tetragonal Mn3Ga: theory against experiment

### Lattice constant a
| source | value | notes |
|---|---|---|
| DFT (PBEsol) | 3.727 Å | calculated |
| expt. | 3.901 Å | D022 |
| expt. | 3.91 Å | tetragonal |

### Lattice constant c
| source | value | notes |
|---|---|---|
| DFT (PBEsol) | 6.948 Å | calculated |
| expt. | 7.1 Å | tetragonal |
| expt. | 7.098 Å | Al3Ti type, powder, 300 K, XRD Rietveld refinement |
| expt. | 7.12 Å | D022 |